With r2SCAN+rVV10, we obtain for Mo on the Si site at the coincidence interface between the (110) face of tetragonal MoSi2 and two graphene layers (a single antisite per 0.71 nm², commensurate at 4:13 surface unit cells, relative rotation 13.9°, graphene under 2.1% and 1.8% strain) (remark: the same calculation in r2SCAN missed its lab check; an idealized interface, with no sites tried inside the graphene) a Rice-Wang change in the work of separation per antisite atom (negative if embrittling) (antisite atom on the graphene fracture surface) of 6.25 eV and a change in the work of separation per area (antisite atom on the graphene fracture surface) of 1.42 J/m².
Calculations on the (Sn_Hf + F_O) complex in monoclinic HfO2 (charge 0, spin 1/2, on the O site with 3 Hf at a mean 2.08 Å, about C1 symmetry, nucleus: F with 2 Hf at 2.08 to 2.21 Å and 1 Sn at 2.34 Å, part of the defect, 2.34 Å from the atom with the most spin) with HSE06 (remark: this charge is never the stable one; in a test radical the isotropic part was over 25% off the all-electron value) yield a principal value of A(¹⁹F) with the smallest magnitude of 464 MHz, an intermediate-magnitude principal value of the ¹⁹F hyperfine tensor of 468 MHz, a ¹⁹F principal hyperfine coupling constant (largest in magnitude) of 636 MHz and a core-electron contribution A_1c to the ¹⁹F Fermi contact term of -28.9 MHz.
Calculations on a surface W atom (bonded to 10 W, and to B of the adsorbate; level with the adsorbate-free surface's top heavy atom) beside the adsorbed product of the step B2H6 → H* + B2H5* (B2H6 dissociates at its B-H bond) on pristine W(110) (surface coverage 0.88 nm⁻²) with r2SCAN+rVV10 (remark: the product may have lower forms) yield a length of the shortest tungsten–tungsten bond of 2.68 Å, a longest W–W bond of 3.19 Å and a length of the W-B bond to the adsorbed species of 2.42 Å.
With HSE06 on r2SCAN+rVV10 geometries, we obtain for layered hexagonal ZnO doped with 8.33 cat% Ca, held flat (wz (0001) in-plane lattice, ε_∥ = +3%, 1 SQS, Zn44Ca4O48) (remark: not checked against measurements) an energy relative to the wz film of 128.6 meV per formula unit.